Simulation summary

| formula | case | theory | remark | energy of the +2/+1 transition level relative to the valence-band edge of ZnO [eV] | (+2/+1) charge transition level below the CBM of ZnO [eV] | +2/+1 CTL referenced to the VBM of amorphous Al2O3 [eV] | conduction band minimum of amorphous Al2O3 minus the (+2/+1) charge transition level [eV] | energy of the +2/0 transition level relative to the valence-band edge of ZnO [eV] | (+2/0) charge transition level below the CBM of ZnO [eV] |
|---|---|---|---|---|---|---|---|---|---|
| an O vacancy near the interface of amorphous Al2O3 on ZnO(11-20) | 5.3 Å into the amorphous Al2O3 from interface 2, at a site bonded to 3 Al | HSE06 | one site in one model; one charge is only metastable; a nearby site is lower; a lower state of another sort isn't counted; not converged with the cell's size; a lower structure may be missing; this method missed its lab check | 4.48 | -1.95 | 4.73 | 0.70 | 3.49 | -0.96 |